First-principles data

Calculations on ZrSSe in I212121 with PBE yield a cell volume per atom of 35.0 A^3/atom.
Calculations on NbO6ScSr2 in I4/m, #87 (-1.5% uniaxial strain along [100]) with r2SCAN yield a cell volume per atom of 13.1 A^3/atom.